Y3Ge2S in Immm, orthorhombic | r2SCAN | unscreened free-carrier plasma energy ħω_p 3.52 eV | lowest unscreened intraband plasma energy over electric-field directions 2.77 eV | lowest plasmon energy 15.89 eV | solar absorptance of an opaque sample 55 % | luminous transmittance of a 10 nm thick film 48 % | hyperbolic bandwidth 0.00 eV
Ba6Au2Zn in Fmmm, orthorhombic | r2SCAN+rVV10 | unscreened free-carrier plasma energy ħω_p 3.22 eV | lowest unscreened intraband plasma energy over electric-field directions 3.05 eV | lowest plasmon energy 7.99 eV | plasmonic figure of merit −ε′/ε″ at 633 nm 0.64 | solar absorptance of an opaque sample 44 % | luminous transmittance of a 10 nm thick film 49 %
AgAl6 in P-1, triclinic | r2SCAN | unscreened free-carrier plasma energy ħω_p 9.70 eV | lowest unscreened intraband plasma energy over electric-field directions 9.07 eV | lowest plasmon energy 15.57 eV | plasmonic figure of merit −ε′/ε″ at 633 nm 0.94 | solar absorptance of an opaque sample 14 % | luminous transmittance of a 10 nm thick film 9 %
SrY2Al9 in R-3m, rhombohedral | r2SCAN | unscreened free-carrier plasma energy ħω_p 3.57 eV | lowest unscreened intraband plasma energy over electric-field directions 3.38 eV | lowest plasmon energy 14.00 eV | plasmonic figure of merit −ε′/ε″ at 633 nm 0.44 | solar absorptance of an opaque sample 32 % | luminous transmittance of a 10 nm thick film 18 %